Calculated properties

[r²SCAN+rVV10] SnY2Sb (space group Cmcm, no. 63): mean Bader basin volume (Y) = 17.4 Å³, mean Bader basin volume (Sn) = 36.7 Å³, mean Bader basin volume (Sb) = 42.4 Å³
[r²SCAN+U] CrMgNaF6 (space group P-31c, no. 163): mean Bader basin volume (Na) = 8.4 Å³, mean Bader basin volume (Mg) = 4.5 Å³, mean Bader basin volume (Cr) = 7.5 Å³, mean Bader basin volume (F) = 15.2 Å³
[DFT (r2SCAN)] InHfPt2 (space group P6_3/mmc, no. 194): mean Bader basin volume (Pt) = 22.0 Å³, mean Bader basin volume (Hf) = 13.8 Å³, mean Bader basin volume (In) = 16.2 Å³
[DFT (r2SCAN)] La2RhPd3Sn4 (space group P-4m2): mean Bader basin volume (La) = 23.3 Å³, mean Bader basin volume (Rh) = 22.3 Å³, mean Bader basin volume (Pd) = 22.6 Å³, mean Bader basin volume (Sn) = 22.2 Å³
[DFT (r2SCAN)] Li3Ge3P7 (space group P2_1/m, no. 11): mean Bader basin volume (Li) = 4.0 Å³, mean Bader basin volume (Ge) = 16.1 Å³, mean Bader basin volume (P) = 27.9 Å³
[DFT (r2SCAN)] Gd2O6Se (space group I-42m, no. 121): mean Bader basin volume (Gd) = 15.3 Å³, mean Bader basin volume (Se) = 7.8 Å³, mean Bader basin volume (O) = 14.6 Å³
[DFT (r2SCAN)] NiSrGeN (space group P4/nmm, no. 129): mean Bader basin volume (Sr) = 17.1 Å³, mean Bader basin volume (Ni) = 14.6 Å³, mean Bader basin volume (Ge) = 16.1 Å³, mean Bader basin volume (N) = 17.3 Å³
[r²SCAN+rVV10] Te3Cl2 (space group P2_1/c, no. 14): mean Bader basin volume (Te) = 32.3 Å³, mean Bader basin volume (Cl) = 28.8 Å³
[r²SCAN+rVV10] SnK2AsH (space group P2_1/m, no. 11): mean Bader basin volume (K) = 23.4 Å³, mean Bader basin volume (Sn) = 37.1 Å³, mean Bader basin volume (As) = 43.9 Å³, mean Bader basin volume (H) = 13.0 Å³
[DFT (r2SCAN)] NpNa2KO5 (space group Immm, no. 71): mean Bader basin volume (K) = 20.6 Å³, mean Bader basin volume (Na) = 9.1 Å³, mean Bader basin volume (Np) = 13.0 Å³, mean Bader basin volume (O) = 17.5 Å³
[r²SCAN+U] Mn3Ti3Sn2O16 (space group Cm): mean Bader basin volume (Mn) = 6.8 Å³, mean Bader basin volume (Ti) = 6.8 Å³, mean Bader basin volume (Sn) = 10.1 Å³, mean Bader basin volume (O) = 13.4 Å³
[DFT (r2SCAN)] CsLi7(P2O7)2 (space group P-1): mean Bader basin volume (Cs) = 35.5 Å³, mean Bader basin volume (Li) = 3.1 Å³, mean Bader basin volume (P) = 2.9 Å³, mean Bader basin volume (O) = 17.2 Å³